CsPb2Ta3O10 (No. 123) by r2SCAN -> formation energy -2.61 eV/atom
Si2PF11 (No. 156) by G0W0@r²SCAN, before the exciton -> computed Eg (G0W0, no excitonic correction) 10.76 eV